Simulation summary

r2SCAN+rVV10 gives monoclinic (P21/c) ZrO2 (clamped to the polar phase's (111) plane at 0% biaxial strain, in its own lowest orientation) (remark: the monoclinic phase is strongly distorted) an average Born effective charge of Zr of 5.35 e and an average Born effective charge of O of -2.68 e.

r2SCAN+rVV10 predicts that monoclinic (P21/c) ZrO2 with uncompensated vacancies on 1.56% of the O sites (clamped to the polar phase's (001) plane at +2% biaxial strain, in its own lowest orientation, Zr32O63 cell) has an average Born effective charge of Zr of 5.26 e and an average Born effective charge of O of -2.67 e.